First-principles data

According to HSE06, IrAgNiCo in Pmm2, no. 25 has an average volume per atom of 14 Å^3/atom.

At the r2SCAN level, NbYS4 in I4_1/a, no. 88 shows a lowest q = 0 optical phonon frequency ν_opt (minus sign if imaginary) of 64.85 cm^-1.

According to WC, rock-salt AlAs in Fm-3m has an electronic density of states near the Fermi level (within about 0.2 eV) of 0.403 states/eV per atom, an avg. Fermi velocity v_F of 7.546 10⁵ m/s and an energy relative to zinc blende of 212.4 meV/atom.

According to HSE06, SnPb3SSe3 in Cm, no. 8 has a ΔH_f of -0.5 eV atom⁻¹.

At the PBEsol level, InZn2LaMg in I-4m2, no. 119 shows an intrinsic resistivity at 300 K of 26 μΩ cm.

At the r2SCAN level, In5N4P in R3m, no. 160 (-0.75% axial strain in the [0001] direction) (remark: without LO-TO splitting) shows an ω_max(Γ) of 572 cm^-1.

According to r2SCAN, RuCaP in P4/nmm, no. 129 (remark: doubtful: the cell's symmetry or starting geometry may have kept it from a lower structure) has an electronic density of states near the Fermi level (within about 0.4 eV) of 0.541 states/eV per atom and a maximum zone-centre vibrational frequency of the computational cell of 354.1 cm^-1.

At the PBE0 level, RbCsHg2As2 in P-3m1 shows an average volume per atom of 34 Å^3/atom.